compound, symmetry, system, functional, remark, lowest stable defect charge state [e]
cubic AsB, "F-43m, #216", Cd replacing B (CdB), DFT-HSE06, not checked against measurements, -1
ordered Mg0.125Zn0.875Se, "F-43m, #216", "In replacing Zn (InZn), an ordered alloy, on the 4b site with 4 Se neighbours at a mean 2.47 Å", DD-RSH-CAM, a lower state may be missing; a charge may not be stable; a further charge may be stable; this method missed its lab check, -1